Computed values

According to DFT (r2SCAN), B1 Fe1 Re1 (Pnma) has a net spin moment of 0.0 μB per atom.

According to r2SCAN+U, K4 O20 Ti9 (C2) has a net spin moment of 0.0 μB per atom.

According to r2SCAN+rVV10, O4 Se1 Si1 (Pna21) has a net spin moment of 0.0 μB per atom.

According to DFT (r2SCAN), cubic perovskite cesium magnesium fluoride has a net spin moment of 0.0 μB per atom.

According to DFT (r2SCAN), Al1 As2 Rb1 Zn1 (I-4m2) has a net spin moment of 0.0 μB per atom.

At the hybrid DFT (HSE06) level, In1 O6 Sb1 Zn2 (R3) shows a net spin moment of 0.0 μB per atom.

At the HSE06+D3 level, AgNO3 (Pbca) shows a net spin moment of 0.0 μB per atom.

At the r2SCAN+rVV10 level, magnesium antimonide (P-3m1) shows a net spin moment of 0.0 μB per atom.